First-principles data

Q: What does HSE06 hybrid DFT give for a vanadium dopant on a Mo site (next to 3 S and 3 Se) in Mo3WS4Se4 [#44] (substitution level 1/6)?
A: The theoretical maximum gap around the Fermi energy is 0.797 eV and the theoretical E_LUMO − E_HOMO is 0.000 eV.

Q: What does HSE06 hybrid DFT give for ZnAgCaSi2 [#119]?
A: The mean density of states in a window of roughly ±0.4 eV centred on EF is 0.161 states/eV per atom.

Task: estimate the PET-MAD-S 1.6 (machine-learned potential) result for Cd4At7Cl [P1].
Answer: average volume per atom 43 Å³ per atom

Task: estimate the r2SCAN+SOC result for a Si dopant on an Al site (SiAl) (next to 6 Al, 6 Ni and 2 Pt) in Al3Ni2Pt [#47] (substitution level 1/12).
Answer: mean density of states in a window of roughly ±0.4 eV centred on EF 0.387 states/eV per atom